Simulation summary

B3LYP-D4/C-PCM with no outer waters predicts that [Co(HO2)3(H2O)3]⁻(aq) (octahedral, quartet, ligand bound by 3 O, protonated at O ×3; ligand, in any protonation state: peroxide) has a highest ν_harm of 3811 cm-1.

r2SCAN-D4//ωB97X-D3(BJ) predicts that the gas-phase ion-pair dissociation e⁻ + C2H5 → C2H4⁺ + H⁻ + e⁻ (parent molecule: ethyl radical) (remark: not checked against measurements) has a thermochemical threshold at 0 K of 11.25 eV.

r2SCAN+rVV10 predicts that an MFM capacitor at V = 0 (film: Pca21 Hf0.5Zr0.5O2 (001), both electrodes: TiN (111) with Ti termination) (8 cation planes thick, ordered alloy, rock-salt TiN strained to fit the film, abrupt single-domain model, polarization counted from cubic fluorite, polarized from bottom to top, with one O vacancy between cation planes 3 and 4 from the bottom, on a site that is threefold in the bulk, one per 79 Å², neutral cell, planes counted from the interface that the polarization points away from) (remark: not checked against measurements; the film became distorted at an interface) has a DOS at the Fermi level in cation layer 7 of 0.059 per eV per cation and a DOS at the Fermi level in cation layer 8 of 0.32 per eV per cation.

ωB97M-V//r2SCAN+rVV10 gives the reaction AlCl3* + NH3(g) → AlCl3(NH3)* at a top Al atom (originally bonded to 3 O) on bare amorphous Al2O3 (1.11 nm² cell) (remark: not checked against measurements; a state may be metastable; one patch of a glass that a learned potential made) a ligand-uptake reaction energy of -1.24 eV.

HSE06 on r2SCAN geometries gives the O atom (of those within 4 Å) whose 1s level changes most at an O vacancy holding one H (charge +1) in amorphous phase of In-Ga-Zn-O with 3:1:2 cation stoichiometry (remark: such values missed their lab check; a learned potential made the glass; some sites aren't minima in HSE06; some sites include a lasting rearrangement of the glass) a ¹⁷O NMR quadrupolar coupling magnitude abs(C_Q), averaged over 19 sites of 4.12 MHz, a lowest absolute value of C_Q(¹⁷O) across 19 sites of 1.24 MHz, a maximum absolute nuclear quadrupole coupling constant C_Q of oxygen-17 among 19 sites of 5.86 MHz and a standard deviation (1σ) of the magnitude of the ¹⁷O quadrupolar coupling constant C_Q over 19 sites of 1.24 MHz.

ωB97M-V//r2SCAN+rVV10 gives the reaction O-H* + O-AlEt2* → (O)2AlEt* + C2H6 (later ligand exchange; following O-H* + AlEt3 → O-AlEt2* + C2H6; the grafted Al is bonded to one O and one OH of the surface) on amorphous SiO2 surface with an OH density of 4.1 nm⁻² (surface cell area 1.45 nm²) (remark: not checked against measurements; one patch of a glass that a learned potential made) an energy of reaction to the separated products of -0.66 eV, a ΔE(ads. products), pre-desorption reaction energy of -1.18 eV and a desorption energy of the gaseous product of 0.52 eV.

r2SCAN on r2SCAN+rVV10 geometries predicts that a surface O atom (bonded to S of the adsorbate; accepting an H bond from O; 0.9 Å above the adsorbate-free surface's top heavy atom) beside reacted SOCl2 (split into ClO2S (with O from the slab, on Hf) and Cl (on Hf)) on amorphous HfO2 with 6.7 OH per nm² (coverage 0.84 per nm²) (remark: one small patch, and a learned potential made the glass; other products may be lower) has a Q_Bader of O (ground state) of -1.29 e and a Bader charge of O with the core hole (hole charge included) of -0.76 e.

LAK on r2SCAN geometries predicts that an O atom (neighbours Ga at 1.81 Å (which has 4 O), Ga at 1.84 Å (4 O), Ga at 2.12 Å (5 O); H at 2.09 Å; 2.09 Å from the defect) at interstitial H (charge 0; as H on metal; nearest metals Ga at 2.0 Å, Ga at 2.1 Å, Ga at 2.3 Å, Ga at 2.5 Å and Ga at 3.0 Å) in a-GaZnO (Ga:Zn = 5:1) (remark: a learned potential made the glass; this form is never the stable one in HSE06) has a Fermi contact coupling A_iso of ¹⁷O of -55.0 MHz, a smallest-magnitude principal component of the oxygen-17 hyperfine interaction of -28.0 MHz, a ¹⁷O hyperfine coupling Ayy (intermediate-magnitude principal value) of -29.0 MHz and a largest-magnitude principal value of the ¹⁷O hyperfine tensor of -109 MHz.

r2SCAN+rVV10 predicts that the antipolar Pbca phase of Hf0.5Zr0.5O2 with Gd substituted on 12.5% of the cation sites and 3.12% of the O sites vacant for charge compensation (σ = 0, single SQS configuration, Hf14Zr14Gd4O62) has a mean Bader charge on Gd atoms of 2.21 e, a mean Bader charge on Hf atoms of 2.72 e, a mean Bader charge on Zr atoms of 2.68 e and a mean Bader charge on O atoms of -1.36 e.

r2SCAN on PBEsol geometries gives a-Rh20Al80 (quenched from the melt) (remark: a learned potential made the glass) a Fermi-level density of states of 0.28 states/(eV atom).

transition-state theory on rev-vdW-DF2//r2SCAN+rVV10 predicts that bis(ethylcyclopentadienyl)ruthenium adsorbed on a full inhibitor layer of acetic acid (bound by AcOH + NH2* → C2H3O2* + NH3; 4.3 per nm²), less one molecule per cell, on amorphous Si3N4 with 4.3 NH2 and 4.3 NH per 100 Å² of surface (in-plane cell area 1.16 nm², pressure of the gas 10 Pa) (remark: not checked against measurements; one patch of a glass that a learned potential made; the slab has a lower form; with estimated vibrations) has a lg θeq for molecular adsorption at 250 °C, with no reactions considered of -7.4.

r2SCAN predicts that an O vacancy close to the interface of polar 4H-SiC surfaces with nitrided SiO2 (3.0 Å into the amorphous SiO2 from interface 1, the Si face, (0001), of 4H-SiC against nitrided SiO2, at a site bonded to 2 Si, Fermi level at the VBM of 4H-SiC, against O2 molecules) (remark: one site in one model; a lower state of another sort isn't counted; not checked against measurements) has a formation energy (q = +2) of 3.83 eV.

r2SCAN ΔSCF on r2SCAN+rVV10 geometries predicts that a surface Mo atom (bonded to 10 Mo, and to 2 C of the adsorbate; 0.1 Å above the adsorbate-free surface's top heavy atom) beside intact adsorbed aniline on bare Mo(110) (coverage 0.89 per nm²) (remark: its lab check passed, but had no case like this) has a Mo 3d5/2 core-level binding energy relative to EF (calibrated against one experimental peak) of 227.81 eV, a XPS chemical shift of Mo 3d5/2 from the substrate component of -0.09 eV, a Mo 3d5/2 initial-state shift vs. the substrate line of 0.02 eV and a Mo 3d5/2 XPS shift due to final-state effects, measured from the substrate's own peak of -0.11 eV.

LAK on r2SCAN geometries predicts that an O atom (bonded to 1 Ga and 2 Zn at 1.84 to 1.92 Å) in amorphous phase of In-Ga-Zn-O with 2:2:1 cation stoichiometry (defect-free quenched configuration #8) (remark: such values missed their lab check; a learned potential made the glass) has a C_Q(¹⁷O) of 4.36 MHz.

transition-state theory on r2SCAN+rVV10 predicts that the reaction Hf(NMe2)4 → Hf(NMe2)3* + NMe2* (Hf(NMe2)4 = tetrakis(dimethylamido)hafnium) at a full inhibitor layer of 3-hexyne (bound by hexyne → C6H9* + ½ H2; 3.2 per nm²), less one molecule per cell, on Ru(0001) (clean surface) (in-plane cell area 1.57 nm², pressure of the gas 10 Pa) (remark: not checked against measurements; from a constrained structure, not a true saddle; with estimated vibrations) has a log10 of the frequency factor for reaction of the adsorbed molecule in s⁻¹ at 250 °C of 8.6 and a common logarithm of the forward reaction rate coefficient (per second, from the adsorbed state) at 250 °C of -9.0.

HSE06 on r2SCAN geometries gives an O atom (bonded to 1 Ga and 2 Zn; 3.73 Å from the defect) at interstitial H (charge +1; as a hydroxyl; nearest metals Zn at 2.3 Å, Ga at 2.4 Å, Zn at 2.6 Å, Zn at 2.8 Å and Ga at 3.1 Å) in a-GaZnO (Ga:Zn = 2:1) (remark: such values missed their lab check; a learned potential made the glass) a C_Q(¹⁷O) of 5.28 MHz.

HISS predicts that Al at the Zr position in monoclinic zirconium oxide (M_tot = 2 μ_B at q = +1, M_tot = 1 μ_B at q = 0) (remark: the same atoms are lower as another defect; such values missed their lab check) has a 0 K emission peak width (FWHM) for capture of a CBM electron by the +1 charge state of 0.60 eV.

rev-vdW-DF2//r2SCAN+rVV10 gives the etch step COF2(g) → COF (on 1 Ga and 1 N) + F (on 1 Ga) (COF2 breaking its C-F bond) on pristine GaN(10-10) (0.99 nm² supercell) (remark: not checked against measurements; a barrierless path may exist; the path starts from an adduct; the saddle covers only a later part of the step; the saddle covers only part of the step) a backward activation energy Ea,b of 1.83 eV.

r2SCAN gives a Ga atom (bonded to 5 O; to 4 O without the defect; 3.93 Å from the defect) at interstitial H (charge -1; as a hydroxyl; nearest metals Zn at 2.2 Å, Ga at 2.4 Å, Ga at 2.6 Å, In at 2.7 Å and Ga at 3.1 Å) in amorphous InGaZnO4 (remark: not checked against measurements; a learned potential made the glass; the structure isn't a minimum in HSE06; metals trap two of the electrons, and in HSE06 such forms are almost never as stable as charge +1; includes a lasting rearrangement of the glass; without the cell's charged background, about 0.2 eV higher per unit of positive charge; with the core hole its sign may differ) an initial-state Ga 1s core-level binding energy shift relative to the Ga average in the defect-free film of 0.17 eV and an initial-state contribution to the Ga 1s binding energy shift, referenced to the same atom with no defect present of -0.21 eV.

ωB97X-D3(BJ) predicts that gaseous WSF3 (name: trifluorosulfidotungsten) has a W Hirshfeld charge of 0.74 e, a S Hirshfeld charge of -0.18 e, a least positive fluorine partial atomic charge (Hirshfeld) of -0.20 e, a maximum Hirshfeld atomic charge q_max(F) of -0.18 e, a net Hirshfeld spin population at the W site of 0.79 and a net Hirshfeld spin population at the S site of 0.07.

r2SCAN+SOC + Boltzmann transport predicts that Cu2HfIn (#225) (remark: the same calculation in r2SCAN missed its lab check) has an electron-phonon resistivity ρe-ph at T = 295 K of 13.1 micro-ohm cm, an electron-phonon resistivity ρe-ph at T = 373 K of 16.7 micro-ohm cm and an electron-phonon resistivity ρe-ph at T = 673 K of 30.2 micro-ohm cm.

rev-vdW-DF2 predicts that the reaction SiI3N(C(CH3)(NCH3))(CH3)* → Me-amd* + SiI3* on Ni-terminated δ-Ni2Si(100) (axes b < a < c) (Me-amd: N,N'-dimethylacetamidinate) (remark: this method missed its lab check; a lower, chelated state may have been missed; the path may rise further; only an estimate, as no saddle converged; further bonds break past the saddle) has a transition-state energy relative to the adsorbed reactant of 0.10 eV.

r2SCAN+rVV10 predicts that the reaction PH2* → PH* + H* (decomposition of an adsorbed fragment; the group's H moves to a surface Si atom that is two bonds from its site, and its P atom bonds to a surface Si atom that is two bonds from its site) at the two atoms of one dimer (Si-PH2 and Si-H) on otherwise clean Si(001)-2×1 (2.36 nm² cell) (remark: not checked against measurements; a bare dimer is flat rather than buckled in some state; its electronic state is in doubt) has a reaction energy ΔE of -0.39 eV.

r2SCAN gives an O atom (bonded to 1 In and 3 Zn; 3.78 Å from the defect) at an O vacancy holding two H (charge +2; as one H on metal and a hydroxyl; the missing O was bonded to 1 In and 3 Zn; nearest metals Zn at 1.9 Å, Zn at 2.2 Å, In at 2.3 Å, Zn at 2.8 Å and Zn at 3.1 Å) in a-InZnO (In:Zn = 1:5) (remark: not checked against measurements; a learned potential made the glass; without the cell's charged background, about 0.2 eV higher per unit of positive charge; with the core hole its sign may differ) an initial-state O 1s core-level binding energy shift relative to the O average in the defect-free film of 0.44 eV and an initial-state contribution to the O 1s binding energy shift, referenced to the same atom with no defect present of 0.08 eV.